Simulation summary

- gaseous ZnMe2(NHMe2), name: (dimethylamine)dimethylzinc: CCSD(T)//ωB97X-D3(BJ) (remark: not checked against measurements) vertical ionization potential 8.59 eV, ionization energy (adiabatic) 7.57 eV
- fluorinated bixbyite In2O3(111), F areal density 3.4 × 10¹⁴ cm⁻², ligand transfer F* + HI → I* + HF, which hands I to a top In atom (originally bonded to 3 O and 3 F), simulation cell with a 1.78 nm² cross-section parallel to the surface: r2SCAN+rVV10 (remark: this method missed its lab check on barriers; the reagent may bind far more strongly at the surface's O) activation energy from the adsorbed state 0.56 eV, overall activation barrier including product desorption (maximum energy increase from any state to a subsequent one) 1.12 eV
- alpha-germanium(II) selenide (Pnma), K_i: r2SCAN+rVV10 (remark: this charge state isn't settled) shortest K–Se separation, defect charge +1 2.77 Å, shortest K–Se separation, defect charge -1 2.82 Å
- Ru(acac)2(CO)2 adsorbed on Ru/Si-terminated CsCl-type RuSi(110), acac: acetylacetonate: rev-vdW-DF2 length of the longest C-O bond within the adsorbed species 1.47 Å
- shorted FeCAP made of (001)-oriented Pca21 HfO2 and Mo(110) electrodes, 8 cation planes thick, bcc Mo strained to fit the film, abrupt single-domain model, polarization counted from cubic fluorite, with 1/2 O added and 1/2 H added for each outermost cation at its top interface, polarized toward the top interface: PBEsol on r2SCAN+rVV10 geometries (remark: the same calculation in HSE06 missed its lab check) electron injection barrier at the electrode from which the polarization points away 1.58 eV, conduction-band offset from the electrode Fermi level (P toward the interface) 1.49 eV, hole Schottky barrier height with polarization pointing away from the interface 2.80 eV, depth of the valence-band maximum below the electrode Fermi level (P toward the interface) 2.88 eV
- uncovered (110) face of tungsten, band of the N-H stretch of NH bonded to C and two W (one mode per cell) at the reacting site after the step aniline → NHPh* + H* (aniline dissociates at a bond to H), cell covering 1.1 square nanometres: rev-vdW-DF2 (remark: not checked against measurements; the product may have lower forms) integrated IR absorption intensity per cell, polarised along the surface normal 1.8 km/mol
- unpassivated Cu(111) surface, reaction W(CO)5* → W(CO)4* + CO* (further dissociation; following W(CO)6 → W(CO)5* + CO*; the grafted W is bonded to four Cu of the surface), cell cross-section 0.88 nm² parallel to the surface: RPBE//r2SCAN+rVV10 (remark: not checked against measurements) activation energy Ea 0.81 eV, reverse reaction barrier 0.24 eV
- overall reaction ScBr3(g) + (5/2) SiH3Cl(g) = ScSi(s) + (3/2) SiBr2(g) + (5/2) H2(g) + (5/2) HCl(g): CCSD(T) with measured sublimation enthalpies and rev-vdW-DF2's formation energy of the solid ΔH_rxn(298 K) 4.20 eV